formula, case, method, remark, result
monoclinic HfO2(001) on amorphous SiO2, Hf atom (bonded to 4 O at 1.95 to 2.24 Å and 1 Hf at 3.16 Å; 1.7 Å from the defect's centre; 1.0 Å into the monoclinic HfO2 from the interface) at an O vacancy (charge -1; spin moment 1 μB; 0.8 Å into the monoclinic HfO2 from the interface) in a stack, r²SCAN ΔSCF on HSE06 geometries, "atoms' shifts narrowly missed their lab check; one small model of the interface; the mean of any spin-split line; includes a move of the unpaired electrons, which photoemission may not show; the frozen core made Hf's shifts 21% too large in test molecules", Hf 4f binding energy shift with respect to the same atom without the defect -1.40 eV
HfO2/SiO2 on Si(110), Hf atom (bonded to 5 O at 2.00 to 2.18 Å and 1 H at 2.04 Å; bonded to the added H; 4.0 Å into the amorphous HfO2 from the SiO2/HfO2 interface nearest the channel's lower face) at interstitial H (charge -1; 3.7 Å into the amorphous HfO2 from the SiO2/HfO2 interface nearest the channel's lower face) in a stack, r²SCAN ΔSCF on HSE06 geometries, atoms' shifts narrowly missed their lab check; one small model of the interface; includes a wider rearrangement of the stack; a final state kept from drawing electrons into an empty level; the frozen core made Hf's shifts 21% too large in test molecules, "Hf 4f core-electron binding energy shift (ΔCEBE), zeroed at the interior average of the amorphous HfO₂ film without the defect -0.26 eV"
amorphous HfO2 on amorphous In3GaZn2O8, Hf atom (bonded to 6 O at 1.98 to 2.30 Å; 3.4 Å from the defect's centre; at the interface) at an O vacancy with added 2 H (charge +4; 0.7 Å into the amorphous HfO2 from the interface) in a stack, HSE06 ΔSCF, atoms' shifts narrowly missed their lab check; one small model of the interface; includes a wider rearrangement of the stack; the passivant doesn't stay bonded at the defect; the frozen core made Hf's shifts 21% too large in test molecules, Hf 4f binding energy shift with respect to the same atom without the defect 0.69 eV